Experimentally, MoTe2 (P63/mmc) has an ionisation energy of 4.9 eV ((0001) face, photoemission). According to LAK, a sheet of MoTe2 in P-6m2 (2 layers) has an ionization energy of 4.9 eV.
According to DFT (PBEsol), TiNb3 in P4/mmm has a density of states within about 0.4 eV of the Fermi level of 1.520 states/eV per atom.
At the DFT-LDA level, a film with its surfaces parallel to the (100) planes of SrTiN2 (ca. 10 Å thick) shows a calculated smallest direct gap of 1.198 eV.
According to SCAN+rVV10, Y2Pt4AgAl3 in P-4m2 (remark: doubtful: it includes the strain energy of another functional's geometry) has a formation energy of -1.2 eV/atom.
At the HISS level, the (11-20) face of GaAl3P2As2 in P3m1 (7.9 Å thick layer) shows an ionization energy of 6.3 eV.
Experiment gives Co2B (I4/mcm) a saturation moment per atom of 0.507 μB (Al2Cu type, bulk magnetic measurements). According to HISS, Co2B (dicobalt boride) in I4/mcm has a net magnetic moment of 1.0 μB/atom.
According to TASK, a neutral H interstitial in MgCdSSe in P3m1 (48-atom cell) has a net spin moment of the cell of 1 μB and a largest spin moment on one atom of 0.173 μB.
According to HSE06 hybrid DFT, Ru7Ir3 in P-6m2 has a formation energy of 0.0 eV/atom.
At the HISS level, ordered In0.6Ga0.4N in R3m shows a calculated widest gap near the Fermi level of 1.756 eV and a calculated gap between filled and empty levels of 1.756 eV.
At the r2SCAN meta-GGA level, a Pt-on-Ag substitution in AgGeTaO5 in C2/c (site fraction 1/4) shows a substitution energy of 2.9 eV.
According to DFT (PBEsol), the (001) face of Sr3Au4Cu2 in C2/m (8.4 Å thick layer) (remark: doubtful) has a density of states within about 0.2 eV of the Fermi level of 0.359 states/eV per atom.
According to r2SCAN meta-GGA, the (110) face of Pd2AuSn4 in C2/m (7.5 Å thick layer) (remark: doubtful) has a density of states within about 0.2 eV of the Fermi level of 0.480 states/eV per atom.
At the DFT-LDA level, NaLiMgTe2 in Cm shows a calculated band gap of 1.8 eV.
According to HISS, a film with its surfaces parallel to the (110) planes of LaAgCu (film thickness ~8 Å, plane indexed on the ordered lattice, Sc replacing the outermost La atoms) has a density of states within about 0.2 eV of the Fermi level of 0.541 states/eV per atom.
According to DFT (PBEsol), Rb2TaCl6 in Fm-3m (remark: without LO-TO splitting) has a highest zone-center phonon frequency of 342 cm-1.
At the PET-OMAD-S (machine-learned potential) level, a neutral Cu vacancy (site 1 of 3) in Cu5S4 in I-42m (36-atom cell, Cu-rich) shows a formation energy of 0.2 eV.
At the r2SCAN meta-GGA level, a neutral N interstitial in Zr3Co2In3 in P31m (24-atom cell) shows a density of states within about 0.4 eV of the Fermi level of 0.531 states/eV per atom.
At the HSE06 hybrid DFT level, Tl11HgNb4S16 in I-4m2 shows a calculated widest gap near the Fermi level of 1.070 eV, a calculated gap between filled and empty levels of 0.725 eV and a largest spin moment on one atom of 0.335 μB.
At the HSE06 hybrid DFT level, the (11-20) face of Hf2TiSiC4 in P3m1 (8.5 Å thick layer) shows a calculated band gap of 1.5 eV.
At the r2SCAN meta-GGA level, In6Ga4AsP5Sb4 in C2 (remark: doubtful: the gap is so narrow that the bands may be inverted) shows a hole mass (harmonic mean over directions) of 0.068 m_e.
According to SevenNet-0 (machine-learned potential), the (100) face of GeSi2 in P21/m (slab thickness 11.0 Å, H-passivated) has a surface energy relative to the bulk and H2 molecules of 0.467 J/m².
At the HISS level, Hf2ZrTaS8 in P2/m shows a density of states within about 0.4 eV of the Fermi level of 0.190 states/eV per atom.
At the OFR2 level, a neutral missing vanadium atom in V3FeGaSe8 in R3m (26-atom supercell, referenced to the pure elements) (remark: doubtful: it includes the strain energy of another functional's geometry) shows a formation energy of 3.5 eV.
At the MS-PBEl level, SrCaPd2Ga4Si2 in C2 shows a calculated band gap of 0.0 eV.
At the DFT (PBEsol) level, CaV2O5 in Pmmn shows a largest spin moment on one atom of 0.691 μB.
At the r2SCAN meta-GGA level, the (101) face of PtCuGa4 in P4/mmm (6.7 Å thick layer) shows a mean distance to the nearest neighbour of 2.484 Å, a distance between the film's outermost nuclei of 5.029 Å and a shortest distance between two atoms of 2.463 Å.
According to r2SCAN+D3(BJ), a neutral Ag interstitial in KAgRuF6 in P312 (27-atom supercell) has a net spin moment of the cell of 5 μB and a largest spin moment on one atom of 1.134 μB.
According to DFT (PBEsol), the (11-20) face of Li2CaAg2P2 in R-3m (10.6 Å thick layer) has an electron affinity of 4.1 eV.
At the optB88-vdW level, a neutral missing La atom in La2SeF2Cl2 in R-3m (28-atom supercell) (remark: doubtful: the cell, or its vacuum, may be too small for this result) shows a net spin moment of the cell of 0.997 μB and a largest spin moment on one atom of 0.390 μB.
At the r2SCAN meta-GGA level, a Sn-on-Bi substitution in In4BiTe2 in I41/amd (site fraction 1/4) (remark: doubtful) shows a substitution energy of 0.2 eV.
According to r2SCAN+rVV10, a neutral missing Fe atom (next to 6 Fe and 2 Pt) in Fe7Pt in Im-3m (32-atom supercell) has a density of states within about 0.4 eV of the Fermi level of 0.542 states/eV per atom, a spin polarisation near the Fermi level of -53.33 %, a net spin moment of the cell of 77.64 μB and a largest spin moment on one atom of 3.034 μB.
Measurements on TiO2 (brookite, Pbca) find a mean surface energy of 1 J/m² (calorimetry). At the DFT-LDA level, the (010) face of brookite titanium dioxide in Pbca (13.8 Å thick layer) (remark: doubtful: it includes the strain energy of another functional's geometry) shows a surface energy of 1.2 J/m2.